Calculated properties

lead hafnium zirconium oxide (PbHf2ZrO7) (P21/m) was studied in LAK (remark: doubtful: it includes the strain energy of another functional's geometry), where its energy relative to the composition-weighted average of PbZr3O7 and PbHf3O7 in their P21/m forms equals -1.465 meV atom⁻¹.